| Compound | Symmetry | System | Method | Remark | Result |
|---|---|---|---|---|---|
| amorphous In-Ga mixed oxide with a molar In-to-Ga ratio of 3:1 | - | O atom (neighbours In at 2.08 Å (which has 4 O), In at 2.09 Å (4 O), In at 2.18 Å (6 O); 2.89 Å from the defect) at an O vacancy with one H 3.4 Å away (charge 0; as H on metal; the missing O was bonded to 2 In and 1 Ga; the metals nearest to the vacant site are In at 2.0 Å, In at 2.1 Å, In at 3.4 Å, In at 3.5 Å and In at 3.7 Å) | DFT-r2SCAN | not checked against measurements; a learned potential made the glass; this form is never the stable one in HSE06 | isotropic ¹⁷O hyperfine coupling -98.0 MHz; principal ¹⁷O hyperfine value (smallest in size) -72.0 MHz; principal ¹⁷O hyperfine value (middle in size) -73.0 MHz; principal ¹⁷O hyperfine value (largest in size) -148 MHz |
| ordered Hf0.5Zr0.5O2 | No. 7 | C–Ga defect pair (C_{O}–Ga_{Hf}), +1 charge state, polar o-phase, Hf and Zr ordered on alternate (001) planes, O site with O–Hf = 2.12–2.24 Å (×2) and O–Zr = 2.15–2.26 Å (×2) | DFT-r2SCAN | such values missed their lab check | initial-state O 1s binding-energy shift from the perfect crystal (one atom 3.0 Å from the defect's centre) 0.10 eV; initial-state O 1s binding-energy shift from the perfect crystal (one atom 3.3 Å from the defect's centre, the lower in value of 2 sorts there) 0.19 eV; initial-state O 1s binding-energy shift from the perfect crystal (one atom 3.3 Å from the defect's centre, the higher in value of 2 sorts there) 0.31 eV; initial-state O 1s binding-energy shift from the perfect crystal (one atom 3.4 Å from the defect's centre) 0.10 eV; initial-state O 1s binding-energy shift from the perfect crystal (one atom 5.0 Å from the defect's centre) 0.32 eV |
| cubic ordered Mg0.75Cd0.25Te | No. 215 | Co replacing Cd (Co_{Cd}), chemically ordered alloy | r2SCAN+rVV10 | - | Bader charge of the Co atom (defect charge +1) 0.66 e; Bader charge of the Co atom (defect charge 0) 0.66 e; Bader charge of the Co atom (defect charge -1) 0.38 e |
| monoclinic HfO2 | - | Ba–Li defect pair (Ba_{Hf}–Li_{i}), charge 0, spin 1/2, about C1 symmetry, nucleus: O with 3 Hf at 2.04 to 2.12 Å, 2.63 Å from the atom with the most spin | DFT-HSE06 | this charge is never the stable one | principal ¹⁷O hyperfine value (smallest in size) -2.46 MHz; principal ¹⁷O hyperfine value (middle in size) -2.62 MHz; principal ¹⁷O hyperfine value (largest in size) -16.7 MHz; core-polarization part of the isotropic ¹⁷O hyperfine coupling 3.70 MHz |
| clean Si(001)-(2×1) capped with a single atomic layer of Sb | - | reaction 2 Sb (top layer) → Sb2(g) + a dimer vacancy (desorption of a group V dimer) at the two atoms of one dimer (bare Sb and bare Sb), periodic surface cell, 2.36 nm² | HSE06-D3(BJ)//r2SCAN+rVV10 | not checked against measurements; for the first to leave a perfect terrace | reaction energy (to the separated products) 5.84 eV |
| quartz (O2Si) | No. 154 | Hf–F defect pair (Hf_{Si}–F_{i}), μ_tot(q = 0) = 1 μB, μ_tot(q = -1) = 0 μB, q = 0 in a metastable atomic configuration | DFT-HSE06 | - | transition level above valence band (0/-1) 1.83 eV; transition level below conduction band (0/-1) 5.99 eV |
| interstitial P atom beneath the Mo(110) surface | - | 1.8 × 10¹⁴ P atoms/cm², most stable position in the 2.15–4.3 Å depth range | rev-vdW-DF2 | in this small cell a structure with slid planes lies lower | largest displacement of a host atom 0.57 Å; strain energy of the host lattice 3.89 eV |
| monoclinic ZrO2 | P21/c | F on O's site next to Hf on Zr's site, charge 0, spin 1/2, on the O site with 3 Zr at a mean 2.09 Å, about C1 symmetry, nucleus: Zr with 6 O at 2.12 to 2.26 Å and 1 F at 2.23 Å, with the most spin | r2SCAN on HSE06 geometries | not checked against measurements | quadrupole coupling eQVzz/h of ⁹¹Zr -35.5 MHz |
| zinc-blende GaP | F-43m | Mg on Ga's site next to a vacancy of Ga, charge -2, atom: P with 2 Ga at 2.40 to 2.41 Å, 1 P at 2.42 Å and 1 Mg at 2.69 Å, 1.8 Å from the defect | r2SCAN ΔSCF | such values missed their lab check, which had only other elements; one k-point can split like atoms by about 0.3 eV; less sure, as charge may have moved towards the hole | core-level P 2p binding-energy shift (relative to the perfect crystal) -0.35 eV; final-state (screening) part of the P 2p shift (relative to the perfect crystal) -0.24 eV |
| gaseous CuF(dmap) | - | name: (1-dimethylamino-2-propoxo)fluorocopper | G0W0@ωB97X-D3(BJ)//ωB97X-D3(BJ) | not checked against measurements | binding energy of occupied level 37 (counted from the highest, with levels of like energy grouped) 17.6 eV; binding energy of occupied level 38 (counted from the highest, with levels of like energy grouped) 19.2 eV; binding energy of occupied level 39 (counted from the highest, with levels of like energy grouped) 20.9 eV; binding energy of occupied level 40 (counted from the highest, with levels of like energy grouped) 23.1 eV; binding energy of occupied level 41 (counted from the highest, with levels of like energy grouped) 24.0 eV; binding energy of occupied level 42 (counted from the highest, with levels of like energy grouped) 24.5 eV |
| interstitial O atom in the vicinity of the a-HfO2/a-In3GaZn2O8 interface | - | 1.4 Å deep in amorphous HfO2 measured from interface 2, 0 state with 2 Hf and 1 O neighbours, -2 state with 2 Hf and 1 Zn neighbours | DFT-HSE06 | one site in one model; one charge is only metastable; the defect moves or rebonds away from this site; not converged with the cell's size; this method missed its lab check; includes rebonding | mass-weighted displacement ΔQ between the charge states (0/-1) 23.6 amu^½ Å |
| gaseous Co(CO)2(NO)(thf) | - | name: dicarbonyl(nitrosyl)(tetrahydrofuran)cobalt | B2GP-PLYP-D3(BJ)//ωB97X-D3(BJ) | not checked against measurements; an electronic state is unsure | vertical ionization energy 7.79 eV |
| RhO(CH2CHCHCH2) on the (100) surface of rhodium | - | - | optB88-vdW//rev-vdW-DF2 | the same calculation in rev-vdW-DF2 missed its lab check | formation energy (against Rh(s), CH4(g), H2O(g) and H2(g)) 3.21 eV |
| GeSe2 in non-crystalline form | - | one CO molecule, lowest-energy interstitial site of one cell, centre 3.63 Å from the nearest pristine host atom, shortest contact with the host C···Se 3.45 Å | PBE0-D3(BJ) on r2SCAN+rVV10 geometries | not checked against measurements; a learned potential made the glass | solution energy (from the free gas, negative if bound) -0.30 eV |
| amorphous Ga-Zn oxide (Ga:Zn = 5:1) | - | O atom (bonded to 3 Ga; 2.69 Å from the defect) at an O vacancy holding one H (charge +1; as H on metal; the missing O was bonded to 2 Ga and 1 Zn; nearest metals Ga at 1.8 Å, Ga at 2.2 Å, Zn at 2.4 Å, Ga at 2.9 Å and Ga at 3.1 Å) | DFT-r2SCAN | not checked against measurements; a learned potential made the glass; without the cell's charged background, about 0.2 eV higher per unit of positive charge; with the core hole its sign may differ | initial-state O 1s binding-energy shift (relative to its element's mean in the defect-free film) 0.29 eV; initial-state O 1s binding-energy shift (relative to the same atom without the defect) -0.03 eV |
| amorphous In-Ga oxide (In:Ga = 2:1) | - | In atom (bonded to 5 O; to 6 O without the defect; 2.23 Å from the defect) at an O vacancy (charge 0; the missing O was bonded to 4 In; nearest metals In at 1.6 Å, In at 2.2 Å, In at 2.2 Å, In at 2.6 Å and In at 3.6 Å) | DFT-r2SCAN | not checked against measurements; a learned potential made the glass; with the core hole its sign may differ | initial-state In 1s binding-energy shift (relative to its element's mean in the defect-free film) 0.20 eV; initial-state In 1s binding-energy shift (relative to the same atom without the defect) 0.63 eV |